With r²SCAN, we obtain for a Ga atom (bonded to 4 O; 3.09 Å from the defect) at an O vacancy (charge +2; the missing O was bonded to 3 In; nearest metals In at 2.5 Å, In at 2.6 Å, In at 2.9 Å, Ga at 3.1 Å and In at 3.2 Å) in amorphous In-Ga mixed oxide with a molar In-to-Ga ratio of 3:1 (remark: such values missed their lab check; a learned potential made the glass; includes a lasting rearrangement of the glass) a gallium-71 quadrupolar coupling C_Q of 25.2 MHz and an asymmetry parameter of the nuclear quadrupole interaction of 0.49.

Calculations on a Ga atom (bonded to 5 O; to 4 O without the defect; 2.90 Å from the defect) at interstitial H (charge -1; as a hydroxyl; nearest metals Zn at 2.2 Å, Ga at 2.6 Å, Ga at 2.7 Å, Ga at 2.8 Å and Ga at 2.9 Å) in amorphous Ga-Zn oxide (Ga:Zn = 5:1) with r²SCAN (remark: such values missed their lab check; a learned potential made the glass; metals trap two of the electrons; includes a lasting rearrangement of the glass; the sign means little, as η is near 1) yield a gallium-71 quadrupolar coupling C_Q of 12.6 MHz and an asymmetry parameter of the nuclear quadrupole interaction of 1.

Calculations on a Ga atom (bonded to 5 O at 1.89 to 2.16 Å) (the lower in coupling of 2 such) in amorphous Ga2O3 (defect-free, quenched sample 6) with HSE06 on r²SCAN geometries (remark: such values missed their lab check; a learned potential made the glass) yield a gallium-71 quadrupolar coupling C_Q of -18.0 MHz.

With LAK on r²SCAN geometries, we obtain for a Ga atom (bonded to 4 O; 3.70 Å from the defect) at an O vacancy holding one H (charge -1; as H on metal; the missing O was bonded to 3 Ga; nearest metals Ga at 1.5 Å, Ga at 1.7 Å, Ga at 2.1 Å, Zn at 3.6 Å and Ga at 3.6 Å) in amorphous Ga-Zn mixed oxide with a molar Ga-to-Zn ratio of 2:1 (remark: such values missed their lab check; a learned potential made the glass; metals trap two of the electrons) a gallium-71 quadrupolar coupling C_Q of -22.5 MHz.

Calculations on a Ga atom (bonded to 4 O at 1.82 to 1.88 Å) (the lower in coupling of 2 such) in amorphous Ga-Zn oxide (Ga:Zn = 1:1) (defect-free, quenched sample 3) with r²SCAN (remark: such values missed their lab check; a learned potential made the glass; the sign means little, as η is near 1) yield a gallium-71 quadrupolar coupling C_Q of -12.2 MHz and an asymmetry parameter of the nuclear quadrupole interaction of 0.94.

Calculations on a Ga atom (bonded to 4 O; 3.83 Å from the defect) at an O vacancy holding two H (charge +2; as one H on metal and a hydroxyl; the missing O was bonded to 2 In and 2 Ga; nearest metals Ga at 1.9 Å, Ga at 2.4 Å, In at 2.5 Å, In at 3.0 Å and In at 3.4 Å) in amorphous indium gallium zinc oxide with an atomic ratio of In:Ga:Zn = 2:3:1 with HSE06 on r²SCAN geometries (remark: such values missed their lab check; a learned potential made the glass) yield a gallium-71 quadrupolar coupling C_Q of -20.6 MHz.

Calculations on a Ga atom (bonded to 5 O at 1.86 to 2.03 Å) in amorphous In-Ga mixed oxide with a molar In-to-Ga ratio of 1:5 (no defects, quench #4) with r²SCAN (remark: such values missed their lab check; a learned potential made the glass) yield a gallium-71 quadrupolar coupling C_Q of -12.7 MHz and an asymmetry parameter of the nuclear quadrupole interaction of 0.38.

With r²SCAN, we obtain for a Ga atom (with a share of the trapped electrons; neighbours O at 1.88, 1.90 and 1.91 Å; nearest metal Zn at 2.42 Å; 4.68 Å from the defect) at interstitial H (charge -1; as a hydroxyl; nearest metals Ga at 2.5 Å, Zn at 2.6 Å, Zn at 2.7 Å, Zn at 2.8 Å and Ga at 2.8 Å) in amorphous Ga-Zn mixed oxide with a molar Ga-to-Zn ratio of 1:2 (remark: such values missed their lab check; a learned potential made the glass; metals trap two of the electrons, and in HSE06 such forms are almost never as stable as charge +1) a gallium-71 quadrupolar coupling C_Q of -12.2 MHz and an asymmetry parameter of the nuclear quadrupole interaction of 0.61.

With r²SCAN, we obtain for a Ga atom (bonded to 3 O and 1 H; to 4 O without the defect; 1.74 Å from the defect) at an O vacancy holding one H (charge +1; as H on metal; the missing O was bonded to 3 Ga; nearest metals Ga at 1.8 Å, Ga at 1.8 Å, Ga at 3.3 Å, Ga at 3.4 Å and Ga at 3.4 Å) in amorphous indium gallium zinc oxide with an atomic ratio of In:Ga:Zn = 1:3:2 (remark: such values missed their lab check; a learned potential made the glass) a gallium-71 quadrupolar coupling C_Q of 24.2 MHz and an asymmetry parameter of the nuclear quadrupole interaction of 0.45.

Calculations on a Ga atom (bonded to 5 O; to 4 O without the defect; 3.66 Å from the defect) at an O vacancy holding one H (charge -1; as H on metal; the missing O was bonded to 1 In, 1 Ga and 1 Zn; nearest metals Ga at 1.7 Å, In at 2.0 Å, Zn at 2.2 Å, Ga at 3.2 Å and Ga at 3.7 Å) in amorphous indium gallium zinc oxide with an atomic ratio of In:Ga:Zn = 1:4:1 with r²SCAN (remark: such values missed their lab check; a learned potential made the glass; metals trap two of the electrons, and in HSE06 such forms are almost never as stable as charge +1) yield a gallium-71 quadrupolar coupling C_Q of -19.5 MHz and an asymmetry parameter of the nuclear quadrupole interaction of 0.70.

Calculations on a Ga atom (bonded to 5 O at 1.87 to 1.98 Å) (the lower in coupling of 2 such) in amorphous In-Ga oxide (In:Ga = 1:2) (defect-free, quenched sample 7) with HSE06 on r²SCAN geometries (remark: such values missed their lab check; a learned potential made the glass) yield a gallium-71 quadrupolar coupling C_Q of 10.6 MHz.

With HSE06 on r²SCAN geometries, we obtain for a Ga atom (bonded to 4 O at 1.81 to 1.86 Å) in amorphous indium gallium zinc oxide with an atomic ratio of In:Ga:Zn = 3:1:1 (no defects, quench #8) (remark: such values missed their lab check; a learned potential made the glass; the sign means little, as η is near 1) a gallium-71 quadrupolar coupling C_Q of 11.9 MHz.

Calculations on a Ga atom (bonded to 4 O; 3.14 Å from the defect) at an O vacancy holding one H (charge -1; as H on metal; the missing O was bonded to 2 In and 1 Ga; nearest metals Ga at 2.0 Å, In at 2.4 Å, In at 2.4 Å, Zn at 3.1 Å and Ga at 3.1 Å) in amorphous indium gallium zinc oxide with an atomic ratio of In:Ga:Zn = 2:1:3 with r²SCAN (remark: such values missed their lab check; a learned potential made the glass; it may ionize in a larger cell; metals trap two of the electrons, and in HSE06 such forms are almost never as stable as charge +1; includes a lasting rearrangement of the glass) yield a gallium-71 quadrupolar coupling C_Q of 26.9 MHz and an asymmetry parameter of the nuclear quadrupole interaction of 0.25.

Calculations on a Ga atom (bonded to 4 O at 1.82 to 1.87 Å) (the lower in coupling of 2 such) in amorphous In-Ga-Zn oxide (In:Ga:Zn = 1:3:6) (defect-free, quenched sample 8) with r²SCAN (remark: such values missed their lab check; a learned potential made the glass) yield a gallium-71 quadrupolar coupling C_Q of 10.3 MHz and an asymmetry parameter of the nuclear quadrupole interaction of 0.76.

Calculations on a Ga atom (bonded to 5 O; to 4 O without the defect; 2.43 Å from the defect) at interstitial H (charge +1; as a hydroxyl; nearest metals Ga at 2.4 Å, Ga at 2.4 Å, Zn at 2.6 Å, Zn at 2.7 Å and In at 2.8 Å) in amorphous In-Ga-Zn oxide (In:Ga:Zn = 1:2:1) with LAK on r²SCAN geometries (remark: such values missed their lab check; a learned potential made the glass) yield a gallium-71 quadrupolar coupling C_Q of 20.2 MHz.

Calculations on a Ga atom (bonded to 4 O; 3.48 Å from the defect) at interstitial H (charge -1; as H on metal; nearest metals Ga at 1.6 Å, In at 2.5 Å, In at 2.8 Å, In at 3.0 Å and Ga at 3.2 Å) in amorphous In-Ga mixed oxide with a molar In-to-Ga ratio of 2:1 with LAK on r²SCAN geometries (remark: such values missed their lab check; a learned potential made the glass; usually not the lowest form at this charge) yield a gallium-71 quadrupolar coupling C_Q of -20.9 MHz.